crystal; symmetry; case; functional; remark; result; experiment
SiOCH, modeled as methylated amorphous SiO2 with 2.8 Si-CH3 and 1.4 OH per nm²; -; "reaction C2F3O2* + H* → CF3COOH at a full inhibitor layer of CF3COOH (bound by CF3COOH + OH* → C2O2F3* + H2O; 0.7 per nm²), in-plane cell area 1.45 nm²"; ωB97M-V//r2SCAN+rVV10; "r2SCAN+rVV10 missed its lab check on layers' densities and losses; from a constrained structure, not a true saddle; one patch of a glass that a learned potential made; the products lie above the transition state; the saddle may be that of another motion; the slab may have a lower form"; ΔE‡ 3.95 eV; -
the gas-phase dissociation AlH(NMe2)⁺ → AlH + NMe2⁺; -; -; ωB97M-V//ωB97X-D3(BJ); "not checked against measurements; a ground state's spin is unsure; the ion is taken intact, though it has a lower isomer"; dissociation energy (T = 0 K) 4.60 eV; -
beta-Ga2O3; -; Fe substituting for Ga (Fe_{Ga}), Ga site with O coordination number 6 and average bond distance 2.00 Å, supercell moment 5 μB for charge 0, 4 μB for charge -1; HISS; "this level is far from its measurements; such values missed their lab check"; "reorganisation energy λ for q = 0, starting at the q = -1 equilibrium geometry 1.07 eV; Huang–Rhys factor on the q = 0 potential energy surface, starting from the q = -1 structure 17; effective phonon frequency ħΩ for charge state 0 in the 0/-1 configuration coordinate diagram 57 meV; reorganisation energy λ for q = -1, starting at the q = 0 equilibrium geometry 1.03 eV; Huang–Rhys factor on the q = -1 potential energy surface, starting from the q = 0 structure 18; effective phonon frequency ħΩ for charge state -1 in the 0/-1 configuration coordinate diagram 52 meV"; -
HfZrO4; Pc; Y on Hf's site, net spin 2 μB at charge +1 and 1 μB at charge 0, in a metastable form at charge 0; HISS; "the same atoms are lower as another defect; such values missed their lab check"; emission FWHM at 0 K for electron capture in charge state +1 0.56 eV; -
gas-phase dissociative ionization e⁻ + CuH(hfac) → Cu(hfac)⁺ + H + 2 e⁻; -; hfac: hexafluoroacetylacetonato; ωB97M-V//ωB97X-D3(BJ); not checked against measurements; thermochemical onset at 0 K 10.63 eV; -
the gas-phase dissociative ionization e⁻ + CuCp(PH3) → CuCp + PH3⁺ + 2 e⁻; -; -; B2GP-PLYP-D3(BJ)//ωB97X-D3(BJ); not checked against measurements; thermochemical onset at 0 K 11.63 eV; -
CuAu-I ordered InGaAs2; P-4m2; Si on Ga's site next to interstitial H, In and Ga in alternate (001) planes (the real alloy is mostly random), charge 0, Cs symmetry, local vibrational mode: the 5th highest of 5, an asymmetric As-Si-As stretch; r2SCAN; -; "kinetic energy distribution (KED) fraction for the Si atom in the defect 0.82; mode kinetic energy fraction on As at 2.41 Å from the defect Si atom (higher value of 2 such neighbors) 0.08; proportion of the vibrational mode's kinetic energy carried by an As neighbour 2.41 Å away from the Si of the defect (lesser share of 2 such neighbours) 0.08; polar angle θ of the displacement relative to c (defect Si) 90 deg"; -
reaction in water in which peracetic acid oxidizes the Si–Si bond of SiH(OH)2–SiH3 (a molecular model of silicon); -; explicit solvation by 3 extra waters, 1 molar etchant, oxidation in more than one elementary step; B3LYP-D4/C-PCM; this method missed its lab check; increase in Gibbs energy at 25 °C across the pair of points setting the barrier in ωB97M-V 65.2 kJ mol⁻¹; -
fluorine substituting for oxygen in amorphous indium gallium zinc oxide (In:Ga:Zn = 1:4:1); -; O site originally coordinated by three Ga atoms at 1.83, 1.92 and 2.15 Å; HISS; "a learned potential made the glass; not checked against measurements; one site in one model"; "energy change on filling the oxygen vacancy from ½F2 (charge 0 before and +1 after, Fermi level at the conduction band edge, negative if favourable) -3.83 eV; energy change on filling the oxygen vacancy from ½F2 (charge +2 before and +1 after, Fermi level at the conduction band edge, negative if favourable) -4.91 eV"; -
single gas-phase pair of neutral Ni and Tc atoms; -; lowest-energy state found, with respect to the isolated atoms; scalar-relativistic r2SCAN; "not checked against measurements; r2SCAN's free Tc atom has a configuration that isn't the lowest in CCSD(T)"; "interatomic potential energy U(r) at r = 0.9 Å 180.9 eV; interatomic potential energy U(r) at r = 1 Å 108.5 eV; interatomic potential energy U(r) at r = 1.1 Å 65.12 eV; interatomic potential energy U(r) at r = 1.2 Å 38.77 eV; interatomic potential energy U(r) at r = 1.3 Å 22.62 eV; interatomic potential energy U(r) at r = 1.4 Å 12.75 eV"; -
single gas-phase pair of neutral Pd and Pt atoms; -; lowest electronic state obtained, classical binary collision, repulsive part of the potential only, energy in the centre-of-mass frame; scalar-relativistic MP2; not checked against measurements; σ_m at 100 eV 5.24 Å²; -
diamond cubic Si; Fd-3m; Ni on Si's site, net spin 0 μB at charge 0 and 1 μB at charge -1; HSE06; "the spin is unsure; such values missed their lab check"; emission FWHM at 0 K for electron capture in charge state 0 0.12 eV; -
Pca2₁ Hf0.5Zr0.5O2 with Gd on 12.5% and Ta on 12.5% of the cation sites; -; stress-free, one SQS (Hf12Zr12Gd4Ta4O64), homogeneous switching, polar layers become spacers and spacers become polar; PBEsol; "the same calculation in r2SCAN+rVV10 missed its lab check; another path to the same state is lower; real films switch at far lower fields"; "E_c,int from the path's maximum slope, forward direction 10.7 MV/cm; theoretical intrinsic coercivity from the steepest slope of the polarization-reversal path, backward 12.6 MV/cm"; -
the gas-phase dissociative ionization e⁻ + OsO2Cl → OsOCl⁺ + O + 2 e⁻; -; -; CCSD(T)//ωB97X-D3(BJ); "not checked against measurements; some of this molecule's thresholds have a large triples correction; a ground state's spin is unsure"; thermochemical onset at 0 K 15.33 eV; -
Ti; P63/mmc; (01-19) surface, unreconstructed, vicinal to (0001); LDA on rescaled PBEsol geometries; not checked against measurements; vacuum work function 4.25 eV; Ti (phase not stated): work function = 4.16 eV (thermal work function, thermionic)
freestanding (100)-oriented tetragonal HfO2 (P42/nmc) thin film with a thickness of 8 cation layers; -; indexed with a = 3.6 Å, b = 3.6 Å, c = 5.2 Å, 3 × (O → NH) per 37 Å² on each surface; one-shot HSE06 on r2SCAN+rVV10 orbitals and geometries; "not checked against measurements; it may have no barrier to the lower form; rough, as the bare film leaves this phase; only metastable"; ΔE_rxn of the bare slab with NH3, evolving H2O, per O exchanged for NH (negative if exothermic) 1.103 eV; -
tetragonal PbTiO3; P4mm; Co on Pb's site; r2SCAN with HSE06 band edges; "a further charge may be stable; this method missed its lab check"; "most positive stable charge state 1 e; lower end of the stable charge-state range -1 e"; -
Hf2Si; I4/mcm; Si on Hf's site paired with one Hf vacancy; r2SCAN; not checked against measurements; "activation volume of migration along the c axis -0.1 Å^3; effective attempt frequency from the Vineyard formula, c direction 14 THz; modulus of the saddle-point imaginary phonon frequency for c-axis migration 2.4 THz"; -
[Ge(C2H2O3)(OH)2(H2O)] species in an aqueous medium; -; "trigonal bipyramidal, singlet, ligand bound by 1 alcohol O and 1 carboxyl O; ligand, in any protonation state: glycolate"; ωB97M-V/SMD//B3LYP-D4 with no outer waters; -; "Wiberg bond order from Ge to the ligand's alcohol O 0.70; Ge–O(carboxyl) Wiberg bond index 0.52; WBI of the Ge–O(hydroxide) bond 0.77; Ge–O(water) Wiberg bond order 0.34"; -
gaseous Ta(NtBu)H3⁻; -; doublet, anion of: (tert-butylimido)trihydridotantalum; ωB97X-D3(BJ); -; "Ta–N distance 1.795 Å; min. Ta-H distance (centre to ligand) 1.839 Å; longest Ta–H distance from the central atom to a ligand 1.891 Å; smallest H–Ta–H bond angle 90 deg; θ_max(H–Ta–H) 118 deg; smallest H–Ta–N bond angle 107 deg"; -
amorphous InGaZnO4 (cooled at 270 K/ps); -; "O atom (bonded to 2 In, 1 Ga and 1 Zn; to 2 In and 1 Zn without the defect; 2.43 Å from the defect) at interstitial H (charge -1; as H on metal; nearest metals Zn at 1.7 Å, In at 2.0 Å, Zn at 2.1 Å, Ga at 2.7 Å and Ga at 3.4 Å)"; r2SCAN; "such values missed their lab check; a learned potential made the glass; usually not the lowest form at this charge"; "nuclear quadrupole coupling constant C_Q of ¹⁷O -0.97 MHz; quadrupolar asymmetry parameter η_Q 0.82"; -
N-substituted SiGe (F-43m, 0.926% N occupancy on the Si site, 2.2×10²⁰ cm⁻³); -; ordered-alloy model without spin-orbit coupling, periodic arrangement of neutral dopant atoms, undoped bulk r2SCAN cell dimensions; LAK on r2SCAN geometries; not checked against measurements; M_rms·V_cell for dopant scattering of electrons (q = 0.38 Å⁻¹, states 0.00 eV from E_c) 98 eV Å³; -
added carbon atom in amorphous Ta4N5; -; in one cell, at the highest saddle of the easiest endless path, with nearby atoms N 1.44, Ta 2.03, Ta 2.16, Ta 2.26, Ta 2.44 Å away, without zero-point energy; r2SCAN; "not checked against measurements; the glass itself settled at a site, which makes this unsure; for H in metallic glasses such barriers are mostly above the measured ones; a learned potential made the glass"; activation energy for diffusion Q_d 2.78 eV; -
the reaction Al(CH3)3* → Al(CH3)2* + CH3* on Co(0001); -; -; harmonic transition-state theory on RPBE//rev-vdW-DF2; "it probably has a faster way to split; no saddle, as the path falls straight to the products; a reactant or product has no intact minimum"; 300 °C reverse rate constant per site at unit coverages, log10(k/s⁻¹) 8.2; -
B2 AuY; #221; after r2SCAN structural relaxation; LAK; -; "Sharvin conductance per unit area through the (001) plane 0.571 ×10¹⁵ S/m²; Sharvin conductance per unit area through the (110) plane 0.628 ×10¹⁵ S/m²; Sharvin conductance per unit area through the (111) plane 0.644 ×10¹⁵ S/m²"; -
gaseous NbBr⁻; -; anion of: niobium monobromide; ωB97M-V//ωB97X-D3(BJ); a ground state's spin is unsure; ground state multiplicity M 6; -
InMe3 adsorbed on bare NiSi(010), in the setting Pnma, whose b is the shortest axis; -; intact molecule, surface coverage 0.89 nm^-2; r2SCAN+rVV10; "partly dissociated, with a bond stretched by over 18%; the thin slab distorts; the surface is metastable, as it has a lower form; at best metastable, as a reacted form is lower in r2SCAN+rVV10"; "surface deformation energy 0.30 eV; E_def(adsorbate) 1.79 eV; interaction energy of the deformed adsorbate and surface -3.66 eV; ΔE_c,nl on adsorption (nonlocal dispersion term) -0.49 eV"; -
TiN (100), bare; -; "reaction MoCl5 → MoCl4* + Cl* at a full inhibitor layer of 1,2,4-triazole (bound by triazole → C2H2N3* + ½ H2; 5.6 per nm²), less one molecule per cell,, lateral cell area 1.78 nm², under 10 Pa of gas"; transition-state theory on rev-vdW-DF2//r2SCAN+rVV10; "not checked against measurements; from a constrained structure, not a true saddle; its electronic state is in doubt; the product can fall back, so it assumes a further step that takes 1 s; with estimated vibrations"; "log10(net TOF / s⁻¹) at 250 °C, without competing reactions 4.1; log10(net TOF / s⁻¹) at 400 °C, without competing reactions 2.4; log10(net TOF / s⁻¹) at 550 °C, without competing reactions -0.7"; -
gaseous ZrCpCl⁻; -; quartet, anion of: chloro(cyclopentadienyl)zirconium; ωB97X-D3(BJ); a ground state's spin is unsure; "Hirshfeld charge on Zr -0.02 e; Cp ligand charge (Hirshfeld) -0.56 e; Hirshfeld charge on Cl -0.42 e; Zr Hirshfeld spin population 2.34; Hirshfeld spin on Cp 0.61; Cl Hirshfeld spin population 0.05"; -
gas-phase reaction GaH3(NCMe) → GaH3 + MeCN; -; NCMe: acetonitrile; a collision-limit estimate on r2SCAN-D4//PBE0-D3(BJ); not checked against measurements; "upper limit of log10 k∞ (k∞ in s⁻¹) at 200 °C 9.2; upper limit of log10 k∞ (k∞ in s⁻¹) at 300 °C 10.5; upper limit of log10 k∞ (k∞ in s⁻¹) at 400 °C 11.3"; -
gas-phase dissociative electron attachment e⁻ + As(OEt) → As + OEt⁻; -; -; PBE0-D3(BJ)//ωB97X-D3(BJ); not checked against measurements; thermochemical onset at 0 K 1.16 eV; -
the gas-phase dissociative ionization e⁻ + Mg(NH2)(OtBu) → Mg(OtBu)⁺ (rearranged) + NH2 + 2 e⁻; -; -; ωB97M-V//ωB97X-D3(BJ); not checked against measurements; thermochemical onset at 0 K 10.61 eV; -